Calculated properties

Crystal  System  Method  Highest filled level relative to the vacuum (on the atom's side) [eV]  Lowest empty level relative to the vacuum (on the atom's side) [eV]
one Sn atom on free-standing monolayer 1H-MoSe2 with two Se vacancies, one in each face and as close as they can be  where it lands, in a periodic sheet of 79 atoms  r2SCAN+rVV10  -5.12  -4.49